triclinic C30H28CuN8O6S2 in P-1; r2SCAN+rVV10; in-plane electron mass 25 mₑ; electron DOS mass mde 11 mₑ; conduction-band effective DOS at 300 K 9.1e+20 per cm³; splitting between the lowest CB and the next like-spin CB 0.01 eV; separation between Ec↑ and Ec↓ 0.03 eV; hole mass 9.7 mₑ
monoclinic calcium bromide chloride (CaBrCl) in P21/m; r2SCAN+rVV10; in-plane electron mass 0.82 mₑ; electron DOS mass mde 1.7 mₑ; conduction-band effective DOS at 300 K 5.8e+19 per cm³; energy separation between the two lowest conduction bands 0.00 eV; hole mass 1.4 mₑ; effective hole mass in the layer plane 2.6 mₑ
TaMoS4 in Cm; r2SCAN+rVV10; in-plane electron mass 0.68 mₑ; electron DOS mass mde 3.7 mₑ; conduction-band effective DOS at 300 K 1.8e+20 per cm³; splitting between the lowest CB and the next like-spin CB 1.73 eV; hole mass 1.1 mₑ; effective hole mass in the layer plane 0.72 mₑ
orthorhombic Pb3O2(TeO3) in Cmc21; r2SCAN+rVV10; in-plane electron mass 1.3 mₑ; electron DOS mass mde 2.0 mₑ; conduction-band effective DOS at 300 K 6.9e+19 per cm³; energy separation between the two lowest conduction bands 0.40 eV; hole mass 3.2 mₑ; effective hole mass in the layer plane 5.0 mₑ
triclinic NbTeS4 in P-1; r2SCAN+rVV10; in-plane electron mass 0.74 mₑ; electron DOS mass mde 1.3 mₑ; conduction-band effective DOS at 300 K 3.7e+19 per cm³; energy separation between the two lowest conduction bands 0.60 eV; hole mass 1.8 mₑ; effective hole mass in the layer plane 1.5 mₑ
monoclinic C7H6AgN5 in P21/c; r2SCAN+rVV10; in-plane electron mass 2.5 mₑ; electron DOS mass mde 1.9 mₑ; conduction-band effective DOS at 300 K 6.8e+19 per cm³; energy separation between the two lowest conduction bands 0.08 eV; hole mass 12 mₑ; effective hole mass in the layer plane 25 mₑ
GeSiSe3 in C2/m; r2SCAN+rVV10; in-plane electron mass 0.26 mₑ; electron DOS mass mde 0.64 mₑ; conduction-band effective DOS at 300 K 1.3e+19 per cm³; energy separation between the two lowest conduction bands 0.04 eV; hole mass 0.89 mₑ; effective hole mass in the layer plane 0.61 mₑ
monoclinic Zn(HSeO3)2·2H2O in P21/c; r2SCAN+rVV10; in-plane electron mass 1.8 mₑ; electron DOS mass mde 2.6 mₑ; conduction-band effective DOS at 300 K 1.1e+20 per cm³; energy separation between the two lowest conduction bands 0.26 eV; hole mass 8.8 mₑ; effective hole mass in the layer plane 8.0 mₑ